## near-interfacial V_O (Cl added) in HfO2/Si(001), 0.3 Å into amorphous HfO2 from interface 1, the upper Si(001) face against HfO2
DFT (r2SCAN) results
remark: one site in one model; the defect moves or rebonds away from this site; a nearby site is lower; includes a wider rearrangement of the stack; not checked against measurements
energy required to remove Cl as a free atom with EF at the top of the Si valence band: 4.68 eV
Eb vs. free Cl atom (EF at Si midgap, positive if bound): 4.30 eV
chlorine binding energy referenced to the free atom for a Fermi level at the silicon conduction band edge (positive when bound): 3.92 eV

## SiO2 on fully strained Si0.5Ge0.5(001) (a∥ = a_Si), Si dangling bond (backed by two Si and one Ge, a centre of the Pb family) with added Cl near the interface, 0.9 Å deep in Si0.5Ge0.5, measured from interface 1
hybrid DFT (HSE06) results
remark: one site in one model; the site was built around H, so may be tight; a lower structure may be missing; not checked against measurements
dissociation energy for release of a free Cl atom, defect charge q = 0 in both initial and final states: 3.80 eV
binding energy relative to an isolated Cl atom (positive if bound) with the Fermi level at the valence band maximum of Si0.5Ge0.5: 3.80 eV
binding energy with respect to free atomic chlorine for a mid-gap Fermi level in Si0.5Ge0.5 (positive means favourable): 3.74 eV
Cl binding energy relative to the gas-phase atom (positive when bound, electron chemical potential at the Si0.5Ge0.5 CBM): 3.37 eV

## regular C-C bond with added Cl near the SiO2/4H-SiC interface (polar faces, model 4), 1.1 Å deep in 4H-SiC, interface 1, Si-face (0001) 4H-SiC/SiO2
DFT (r2SCAN) results
remark: one site in one model; the passivant doesn't stay bonded at the defect; the defect moves or rebonds away from this site; not checked against measurements
dissociation energy for release of a free Cl atom, defect charge q = 0 in both initial and final states: 0.23 eV
E_bind relative to an isolated Cl atom (Fermi energy at the 4H-SiC VBM, positive for exothermic binding): 1.23 eV

## Si2N2O on Si(001), Si dangling bond (backed by three Si, a centre of the Pb family) with added Cl near the interface, Si side of interface 1, d = 0.9 Å
HISS results
remark: one site in one model; the site was built around H, so may be tight; a lower structure may be missing; not checked against measurements
dissociation energy for release of a free Cl atom, defect charge q = 0 in both initial and final states: 2.74 eV
energy required to remove Cl as a free atom with EF at the top of the Si valence band: 2.55 eV
Eb vs. free Cl atom (EF at Si midgap, positive if bound): 2.74 eV
chlorine binding energy referenced to the free atom for a Fermi level at the silicon conduction band edge (positive when bound): 2.73 eV

## O vacancy with added Cl near the interface of orthorhombic Hf0.5Zr0.5O2(100) on amorphous Al2O3, 0.7 Å deep in a-Al2O3, measured from interface 1
hybrid DFT (HSE06) results
remark: one site in one model; not checked against measurements
dissociation energy for release of a free Cl atom, defect charge q = +1 in both initial and final states: 2.90 eV
binding energy (positive if bound) relative to a free Cl atom (Fermi level at the CBM of orthorhombic Hf0.5Zr0.5O2): 2.10 eV

## Ge DB (back bonds: 2 Ge, 1 O) + Cl near the Al2O3/Ge(001) interface, d = 0.2 Å into Ge, interface 2: lower Ge(001)/Al2O3
HISS results
remark: one site in one model; the site was built around H, so may be tight; a lower structure may be missing; not checked against measurements
dissociation energy for release of a free Cl atom, defect charge q = 0 in both initial and final states: 1.98 eV
dissociation energy for release of a free Cl atom, defect charge q = -1 in both initial and final states: 1.20 eV
energy required to remove Cl as a free atom with EF at the top of the Ge valence band: 1.48 eV
Eb vs. free Cl atom (EF at Ge midgap, positive if bound): 1.95 eV
chlorine binding energy referenced to the free atom for a Fermi level at the germanium conduction band edge (positive when bound): 1.49 eV

## SiO2 on Si(110), Si dangling bond (backed by three Si, a centre of the Pb family) with added Cl near the interface, Si side of interface 2, d = 0.8 Å
hybrid DFT (HSE06) results
remark: one site in one model; the site was built around H, so may be tight; a lower structure may be missing; not checked against measurements
dissociation energy for release of a free Cl atom, defect charge q = 0 in both initial and final states: 2.91 eV
energy required to remove Cl as a free atom with EF at the top of the Si valence band: 2.74 eV
Eb vs. free Cl atom (EF at Si midgap, positive if bound): 2.91 eV
chlorine binding energy referenced to the free atom for a Fermi level at the silicon conduction band edge (positive when bound): 2.91 eV

## Cl-decorated •Ge≡Ge_3 center in the near-interface region of a HfO2/Ge(001) stack, 0.4 Å into the germanium from its upper (001) interface with HfO2 (interface 1)
DFT (r2SCAN) results
remark: one site in one model; the site was built around H, so may be tight; a lower structure may be missing; not checked against measurements
dissociation energy for release of a free Cl atom, defect charge q = 0 in both initial and final states: 2.06 eV
energy required to remove Cl as a free atom with EF at the top of the Ge valence band: 1.98 eV
Eb vs. free Cl atom (EF at Ge midgap, positive if bound): 1.85 eV
chlorine binding energy referenced to the free atom for a Fermi level at the germanium conduction band edge (positive when bound): 1.72 eV

## N vacancy with added Cl near the SiO2/GaN(1-100) interface, 0.5 Å deep in GaN, measured from interface 1
HISS results
remark: one site in one model; includes a wider rearrangement of the stack; its depth differs with its charge; not checked against measurements
dissociation energy for release of a free Cl atom, defect charge q = +1 in both initial and final states: 1.36 eV
Cl binding energy relative to the gas-phase atom (positive when bound, electron chemical potential at the GaN CBM): 2.49 eV

## indium dangling bond with two P neighbours and one O neighbour plus an added Cl atom, near an Al2O3/InP(001) (In-terminated) interface, 0.3 Å from interface 2 on the InP side, bottom cation-terminated InP(001) surface in contact with Al2O3
hybrid DFT (HSE06) results
remark: one site in one model; the defect moves or rebonds away from this site; the site was built around H, so may be tight; a lower structure may be missing; the passivant also bonds to other atoms; not checked against measurements
binding energy relative to an isolated Cl atom (positive if bound) with the Fermi level at the valence band maximum of InP: 2.03 eV
binding energy with respect to free atomic chlorine for a mid-gap Fermi level in InP (positive means favourable): 2.69 eV
Cl binding energy relative to the gas-phase atom (positive when bound, electron chemical potential at the InP CBM): 3.35 eV

## an S vacancy with added Cl near the interface of amorphous Al2O3 on monolayer MoS2, 1.5 Å into the monolayer MoS2 from interface 1
r²SCAN+rVV10 results
remark: one site in one model; a broken-symmetry spin state; not checked against measurements
dissociation energy for release of a free Cl atom, defect charge q = -1 in both initial and final states: 2.81 eV
dissociation energy for release of a free Cl atom, defect charge q = -2 in both initial and final states: 2.57 eV
energy to remove the bound Cl as a free atom, with EF at the CBM of monolayer MoS2: 2.89 eV

## Si dangling bond (backed by three N) with added Cl near the interface of SiO2 on Si3N4 (model 2), 2.3 Å deep in a-Si3N4, measured from interface 1
DFT (r2SCAN) results
remark: one site in one model; the site was built around H, so may be tight; a lower structure may be missing; not checked against measurements
dissociation energy for release of a free Cl atom, defect charge q = 0 in both initial and final states: 4.35 eV
energy required to remove the Cl atom to a free atom, with the Fermi level at the VBM of amorphous Si3N4: 3.68 eV
binding energy with respect to atomic Cl (positive = exothermic binding) at EF = EV + Eg/2 of amorphous Si3N4: 4.35 eV
dissociation energy for release of a free Cl atom, EF = E_CBM of a-Si3N4: 2.92 eV